Simulation summary

Within rev-vdW-DF2, an ordered monolayer of the silanetriol C4H12O3Si (O-H* + R-Si(OH)3 → O-Si(OH)2R* + H2O, R = butyl) on SiO$_{2}$(101) (α-cristobalite, 4.9 single Si-OH/nm²) (2.45 molecules per nm², 1 per cell) (remark: this kind of calculation missed its lab check; such changes were mostly too negative; the silanes aren't cross-linked) is found to have a surface-dipole contribution to the work function change on coating (vacuum-level step, no band bending) of -0.03 eV.
The etch step *RuO + *Cl → RuOCl(g) (the Ru is an adatom, and takes Cl from the terrace) on Cl-covered Ru(0001) (6.0 Cl atoms per nm² on the terrace) (1.01 nm² cell) was studied in r2SCAN+rVV10 (remark: not checked against measurements; other bonds change too; the product is barely a minimum), where its ΔE$_{rxn}$ before desorption of the products equals -0.04 eV.